1. NiAuIn4 (space group P4/mmm), neutral hydrogen interstitial (H_i), periodic cell with 24 atoms: r2SCAN meta-GGA displacement d_max of the most displaced host atom 0.138 Å